ordered Zr$_{0.5}$Ti$_{0.5}$Si in Pmn2$_1$, (120)-oriented surface by DFT-r2SCAN => vacuum work function 4.2 eV
Ti2TaMo2 in R-3m, (11-23) surface by DFT-r2SCAN => vacuum work function 3.7 eV
O$_8$P$_3$Rb in P$\bar{3}$, (11$\bar{2}$1)-oriented surface by DFT-r2SCAN => surface energy per unit area 0.5 J m⁻²
In2TeS4 in I4/m, (101) surface by DFT-r2SCAN => surface energy per unit area 0.3 J m⁻²
Be$_5$Hf in P6/mmm, (10$\bar{1}$0)-oriented surface by DFT-r2SCAN => surface energy per unit area 2.7 J m⁻²
PbSbO2I in Cmcm by HSE06+D3 => ΔH$_f$ -1.1 eV/atom
ordered SrSe$_{0.2}$S$_{0.8}$ in I4/mmm by DFT-r2SCAN => D$_{calc}$ 3.79 g/cm3, energy above the lowest-energy combination of other phases 7 meV/atom, cohesive energy 4.77 eV/atom
Ge$_5$Ta$_2$Ti$_4$ in Ibam by DFT-r2SCAN => G 94 GPa, modulus of elasticity in tension 235 GPa
Ca$_7$O$_{32}$RhSr$_{24}$ in Pm by DFT-r2SCAN => bulk modulus K 94 GPa
Co$_3$Fe$_2$Mn in P$\bar{3}$m1 by DFT-r2SCAN => ΔH$_f$ -0.2 eV/atom
Ba$_5$O$_6$Sr in C2/m by DFT-HSE06 => calculated minimum vertical gap between the valence and conduction bands 3.43 eV, calculated band gap in the presence of spin-orbit coupling 3.39 eV
AcHf$_2$N$_3$ in P$\bar{3}$m1, (01$\bar{1}$1)-oriented surface by DFT-r2SCAN => vacuum work function 2.4 eV